Q: What does DFT-r2SCAN give for Ta at the fcc Ir Σ9 (114)[1-10] symmetric tilt GB (Ir substitutional site, 0.8 Å off the boundary plane, 1 solute/1.25 nm²) (remark: this method missed its lab check)?
A: The energy change on moving the solute from a substitutional site in bulk Ir to the segregation site is -0.34 eV.